Calculated properties

crystal; symmetry; functional; formation energy from the elements [eV per atom]
Y₂Pt₂HgPb₂; No. 115; r2SCAN; -0.74
TlCa₂AsTe₄; No. 8; r2SCAN; -1.01